Simulation summary

At the HSE06 hybrid DFT level, an arsenic antisite on the indium site in CuAu-type InGaAs2 (N↑ − N↓ equivalent to 0 μB at q = +2 and 1 μB at q = +1) (remark: such values missed their lab check) shows an emission width at 0 K (hole capture at charge +1) of 0.13 eV.
At the PBEsol ΔSCF on r2SCAN+rVV10 geometries level, a surface O atom (bonded to Si; accepting an H bond from N, accepting an H bond from O; 0.4 Å below the adsorbate-free surface's top heavy atom) beside reacted Zr(NEtMe)4 (turned into C12H34N4Zr (with H2 from the slab, on O)) on amorphous SiO2 with 4.1 OH per nm² (coverage 0.69 per nm²) (remark: its lab check passed, but had no case like this; one small patch, and a learned potential made the glass; the surface is metastable, as it has a lower form; other products may be lower) shows a core-level O 1s binding energy (from the vacuum level of the adsorbate-free surface, calibrated to one measured line) of 535.55 eV and a core-level O 1s binding-energy shift (relative to the substrate's own line) of -2.61 eV.
At the r2SCAN-D4//ωB97X-D3(BJ) level, the gas-phase dissociative electron attachment e⁻ + AlMe(Me-amd) → AlMe + Me-amd⁻ (Me-amd: N,N'-dimethylacetamidinato) (remark: not checked against measurements) shows a thermochemical threshold energy at 0 K of 1.96 eV.
At the rev-vdW-DF2 level, the reaction NiCp(NO)* → Ni(NO)* + (Cp)* on Al/Ni-terminated NiAl(110) (remark: this method puts whole depositions too far uphill) shows a reaction energy (each species adsorbed separately) of 1.17 eV.
At the TASK level, interstitial H near the interface of amorphous Al2O3 on β-Ga2O3(-201) (amorphous Al2O3 layer, 1.2 Å away from interface 2, bonded to 1 oxygen when the charge is +1 and to 1 gallium when it is -1) (remark: one site in one model; the same calculation in HSE06 missed its lab check) shows an effective correlation energy U (charge 0) of -3.95 eV.
At the rev-vdW-DF2 on r2SCAN+rVV10 geometries level, one S atom on free-standing monolayer h-BN with a divacancy (remark: r2SCAN+rVV10 missed the one such barrier measured; bonds of the sheet break open; the top is no saddle, but the path's highest minimum; only between two bound sites, not for getting free; leaving the opening costs more; partly strain, at r2SCAN+rVV10's lattice constant) shows a barrier to pass through the sheet from where it lands of 0.00 eV.
At the RPBE level, TiN [Fm-3m, No. 225] (pure shear stress on the (110) plane in the [001] direction) (remark: not checked against measurements; in r2SCAN an instability sets in before the peak) shows an engineering shear strain at the peak stress of 38.5 %.
At the RPBE//rev-vdW-DF2 level, the reaction SiCl2N(C(CH3)(NCH3))(CH3)* → SiClN(C(CH3)(NCH3))(CH3)* + Cl* on Sc/Si-terminated ScSi(010) (axes c < a < b) (remark: not checked against measurements; the program warned about an electronic state) shows a reaction energy (each species adsorbed separately) of -1.00 eV.
According to PBE0-D3(BJ)//ωB97X-D3(BJ), the reaction CClI2(g) + e⁻ → CClI⁻(g) + I(g) (remark: not checked against measurements) has a thermochemical threshold energy at 0 K of -0.05 eV.
At the r2SCAN-D4/SMD//B3LYP-D4 with no outer waters level, the reaction [Co(C2H4NO2)(H2O)4]⁺ + C2H4NO2⁻ ⇌ [Co(C2H4NO2)2(H2O)2] + 2 H2O in aqueous solution (ligand, in any protonation state: glycinate) (remark: the same calculation in ωB97M-V/SMD missed its lab check; the method's mean absolute error on like measurements is 8.8 log units) shows a log10 of the binding constant at 25 °C of 9.9.
At the PBE0-D3(BJ) on r2SCAN+rVV10 geometries level, one NO molecule in organosilica glass (SiCOH) with Si:CH3 = 3:2 (model composition Si27C18O45H54) (lowest-energy solute site in one amorphous cell, centred 2.84 Å from the nearest atom of the solute-free host, minimum solute–host separation r(N–H) = 2.65 Å) (remark: not checked against measurements; the glass is a bond-switching model; the search can miss sites where the gas takes an electron or reacts) shows a solution energy (from the free gas, negative if bound) of -0.26 eV.
According to r2SCAN-D4//ωB97X-D3(BJ), the electron-capture-induced dissociation of vapor-phase Co(SiCl3) into SiCl3 and Co⁻ (remark: not checked against measurements) has a thermochemical threshold energy at 0 K of 1.66 eV.